crystal & symmetry & system & method & remark & result \\
\hline
ordered RbNa$_{0.5}$Li$_{0.5}$CuAs & Pm & - & AM05 & doubtful: it includes the strain energy of another functional's geometry & enthalpy of mixing ΔH$_{mix}$ from the P21/m end members RbNaCuAs and RbLiCuAs 14.45 meV per atom \\
Ti$_5$Ga$_2$Sn & Fmmm & indium incorporated on the tin sublattice (InSn), 1/4 substitution & r2SCAN meta-GGA & - & ΔE$_{sub}$ 0.83 eV \\
Mg$_4$YPt$_5$ & P4/mmm & - & MACE-MPA-0 (machine-learned potential) & - & mean atomic volume 17.0 Å3/atom \\
Mg3Cu2Zn2P4 & P-3m1 & As substituting for P (3-fold site), 1 in 12 & r2SCAN meta-GGA & - & density of states within about 0.4 eV of the Fermi energy 0.050 states/eV per atom \\
HfSn$_4$SSe$_9$ & - & nanosheet & AM05 & - & CBM depth below vacuum 5.53 eV \\
Pb3Sn2SeTe4 & Cm & P substituting for Te (site 2 of 4), 1 in 12 & DFT (PBEsol) & - & ΔE$_{sub}$ 1.18 eV \\
Sc$_2$Au$_2$Zn$_3$ & C2/m & - & DFT (PBEsol) & - & mean atomic volume 17.2 Å3/atom \\
ordered Zr$_{0.5}$Ti$_{0.5}$NbMn$_4$ & P3m1 & - & MS1 & doubtful: it includes the strain energy of another functional's geometry & enthalpy of mixing ΔH$_{mix}$ from the P$\bar{3}$m1 end members ZrNbMn$_4$ and TiNbMn$_4$ 4.030 meV per atom \\
CoPd & - & slab cut parallel to the (0001) plane, roughly 8 Å in thickness, corresponding to a {111} face of the cubic parent & r2SCAN meta-GGA & - & work function 4.87 eV \\
CaMg$_5$La$_2$ & C2/m & neutral vacancy on the magnesium sublattice (VMg) (next to 4 Ca and 8 Mg), relative to the pure elements, supercell of 32 atoms & r2SCAN+rVV10 & doubtful: it includes the strain energy of another functional's geometry & defect formation energy 1.67 eV \\
InGa4As3Sb2 & R3m & Pb substituting for Ga (next to 3 As and 1 Sb), 1 in 12 & PET-OMAD-S (machine-learned potential) & - & ΔE$_{sub}$ 1.03 eV \\
hcp Ti & - & substitutional gold atom (AuTi), 1/36 substitution & r2SCAN meta-GGA & - & density of states within about 0.4 eV of the Fermi energy 1.149 states/eV per atom \\
ScAu$_4$ & C2/m & neutral vacancy on the scandium sublattice (VSc), Sc-rich limit, 30-atom supercell & r2SCAN+rVV10 & - & defect formation energy 3.90 eV \\
YSc$_8$ & I4/mmm & - & PET-OMat-S (machine-learned potential) & - & mean atomic volume 25.5 Å3/atom \\
alpha-Mg$_2$C$_3$ & - & (0 0 1)-oriented surface, slab thickness = 3.7 Å & DFT (PBEsol) & - & surface energy 1.01 J m⁻² \\
MgZrRh & P4/nmm & (1 0 0)-oriented surface, slab thickness = 16.2 Å & HSE12s & - & theoretical electronic band gap 0.00 eV \\
Ba$_3$Ta$_2$O$_8$ & R$\bar{3}$m & tungsten incorporated on the tantalum sublattice (WTa), 1/4 substitution & r2SCAN+D3(BJ) & - & total spin magnetic moment of the cell 1 Bohr magnetons; largest single-site spin moment (m$_{max}$) 0.412 Bohr magnetons \\
YSbS$_3$ & P2$_1$/m & - & vdW-DF3-opt1 & doubtful: it includes the strain energy of another functional's geometry & E$_f$ -1.32 eV atom⁻¹ \\
RbNa2P & Pmmn & - & r2SCAN meta-GGA & - & G$_H$ 9.57 GPa; Young's modulus (Voigt–Reuss–Hill average) 24.19 GPa; Poisson's ratio ν$_H$ in the Hill approximation 0.263; polycrystalline longitudinal sound velocity 3.638 km s⁻¹; isotropic aggregate V$_S$ 2.062 km s⁻¹; elastic-constant Debye temperature T$_D$ 219.8 K \\
ScPt$_2$Zn & I$\bar{4}$m2 & - & SOGGA & - & density of states within about 0.4 eV of the Fermi energy 0.336 states/eV per atom \\
ordered AlSCl$_{0.5}$Br$_{0.5}$ & Cm & - & HSE06+D3 & - & theoretical largest spacing between adjacent energy levels near the Fermi level 4.442 eV; theoretical energy gap between occupied and unoccupied states 4.442 eV \\
NbS & P$\bar{3}$m1 & bismuth incorporated on the niobium sublattice (BiNb), 1/18 substitution & r2SCAN meta-GGA & - & cell length a 3.342 Å; c lattice constant 6.696 Å; average bond length at the dopant site (6 nearest neighbors) 2.758 Å; ΔV$_{atom}$/V$_{atom}$ 3.757 % \\
LaScI$_2$Br$_2$ & Pm & - & r2SCAN+D3(BJ)-ATM & - & density of states within about 0.4 eV of the Fermi energy 0.654 states/eV per atom; enthalpy of mixing ΔH$_{mix}$ from the P21/m end members ScIBr and LaIBr 17.72 meV per atom \\
VCr5 & Cmmm & (010) surface, 6.0 Å film & DFT-LDA & - & theoretical electronic band gap 0.00 eV \\
NpOS & P4/nmm & - & TM & doubtful & density of states within about 0.2 eV of the Fermi energy 1.039 states/eV per atom; spin polarization P close to the Fermi level 99.99 % \\
HfPd2 & I4/mmm & - & r2SCAN meta-GGA & - & mean atomic volume 16.8 Å3/atom \\
chalcopyrite-type ZnSnSb$_2$ & - & lead incorporated on the zinc sublattice (PbZn), 1/10 substitution & r2SCAN meta-GGA & - & cell length a 6.368 Å; c lattice constant 12.80 Å; average bond length at the dopant site (4 nearest neighbors) 2.988 Å; ΔV$_{atom}$/V$_{atom}$ 2.939 % \\
YSc$_4$Pd$_5$ & P4/mmm & (1 1 0)-oriented surface, slab thickness = 7.0 Å & r2SCAN meta-GGA & - & density of states within about 0.2 eV of the Fermi energy 0.641 states/eV per atom \\
kesterite-type CZGeS & - & substitutional calcium on the zinc site (CaZn), substitution level 1/5 & HSE06 hybrid DFT & - & ΔE$_{sub}$ -1.69 eV \\
In4Ga4Se7Te & Pm & Pb substituting for In (site 1 of 4), 25% Pb & HSE06+D3(BJ) & - & theoretical largest spacing between adjacent energy levels near the Fermi level 0.399 eV; theoretical energy gap between occupied and unoccupied states 0.000 eV \\
Ba2CuN2 & I4/mmm & Rb substituting for Ba, 1 in 10 & MACE-MPA-0 (machine-learned potential) & - & ΔE$_{sub}$ 2.32 eV \\
YAg$_2$Si$_2$ & I4/mmm & - & DFT (PBEsol) & - & density of states within about 0.4 eV of the Fermi energy 0.235 states/eV per atom \\